rhombohedral YCaTeSe(11$\bar{2}$0) [R3m, #160], 6.3 Å film by MVS → density of states within about 0.2 eV of the Fermi level 0.420 states/eV per atom
cubic Hf$_{2}$Ru$_{6}$C (hafnium ruthenium carbide) [Fm$\bar{3}$m, #225], (111) face, 9.1 Å film by HSE → theoretical band gap 0.00 eV
orthorhombic inverse perovskite Sr$_{3}$SiO(100), 14.1 Å film by HSE → mean distance to the nearest neighbour 2.639 Å, distance between the film's outermost nuclei 13.25 Å, shortest distance between two atoms 2.438 Å
D1a Ni$_{4}$W(101), 11.9 Å film by r²SCAN → mean distance to the nearest neighbour 2.449 Å, distance between the film's outermost nuclei 11.13 Å, shortest distance between two atoms 2.403 Å